Computed values

ScAgAs₂, thin (101)-oriented layer, film thickness ~11 Å, plane indexed on the ordered lattice by TASK => work function 2.87 eV